Ga2Al2SiO8 [No. 12]; HSE06@PBE; calculated minimum direct energy gap 5.582 eV
WMoTe4, sheet; PET-MAD-S 1.6 (machine-learned potential); heat of formation -0.18 eV atom⁻¹
ordered MoS1.5Se0.5, free-standing 2D crystal, +1.5% uniaxial strain along the shortest lattice vector; SCAN; CBM effective mass 0.43 m₀
MgPb2S2Se [No. 44], (100)-plane biaxial strain: +1%; PBE; CBM effective mass 0.24 m₀